{"formula": "surface reaction Ru(CH2CHCHCH2)* + O* = Ru* + CH2CHCHCH2O* on the (0001) facet of Ru", "xc": "harmonic transition-state theory on RPBE//rev-vdW-DF2", "log10(k_f/s⁻¹) at 200 °C, per site at unit coverages": -11.1, "log10(k_f/s⁻¹) at 300 °C, per site at unit coverages": -6.8, "log10(k_f/s⁻¹) at 400 °C, per site at unit coverages": -3.7, "lg(k_rev/s⁻¹) at 300 °C, site-normalised, unit coverages": 2.5}
{"formula": "the reaction CCCC* → 2 C2* on Rh(211)", "xc": "harmonic transition-state theory on rev-vdW-DF2", "remark": "this method missed its lab check on barriers", "decadic logarithm of the forward rate coefficient in s⁻¹ at 200 °C": 6.0, "decadic logarithm of the forward rate coefficient in s⁻¹ at 300 °C": 7.3, "decadic logarithm of the forward rate coefficient in s⁻¹ at 400 °C": 8.2, "lg(k_rev/s⁻¹) at 300 °C, site-normalised, unit coverages": 0.7}
{"formula": "CH2CHCH2* dissociation to CH2CHCH* + H* over Si-precovered, Si-terminated CoSi2(111) (16.1 adatoms/nm²)", "case": "lateral cell area: 1.12 nm²", "xc": "harmonic transition-state theory on rev-vdW-DF2", "remark": "this method missed its lab check on clean surfaces' barriers", "decadic logarithm of the forward rate coefficient in s⁻¹ at 200 °C": -0.2, "decadic logarithm of the forward rate coefficient in s⁻¹ at 300 °C": 2.3, "decadic logarithm of the forward rate coefficient in s⁻¹ at 400 °C": 4.1, "lg(k_rev/s⁻¹) at 300 °C, site-normalised, unit coverages": 2.0}
{"formula": "the reaction BN* → B* + N* on Mo(110)", "xc": "harmonic transition-state theory on optB88-vdW//rev-vdW-DF2", "remark": "the same calculation in rev-vdW-DF2 missed its lab check on barriers", "decadic logarithm of the forward rate coefficient in s⁻¹ at 200 °C": -1.2, "decadic logarithm of the forward rate coefficient in s⁻¹ at 300 °C": 1.3, "decadic logarithm of the forward rate coefficient in s⁻¹ at 400 °C": 3.1, "lg(k_rev/s⁻¹) at 300 °C, site-normalised, unit coverages": 5.0}